At the PBEsol on r²SCAN geometries level, the model's 7 Mo atoms bonded to ten Mo and one O in the electrode in a stack of metal-insulator-metal structure with Mo(110) electrodes and an amorphous Al2O3 dielectric (remark: atoms' shifts narrowly missed their lab check; one small model of the interface; the stack has a lower, rebuilt form) shows a mean initial-state Mo 3d binding-energy shift (relative to the mean line inside the electrode) of 0.09 eV, a lowest initial-state Mo 3d binding-energy shift (relative to the mean line inside the electrode) of -0.03 eV and a highest initial-state Mo 3d binding-energy shift (relative to the mean line inside the electrode) of 0.20 eV.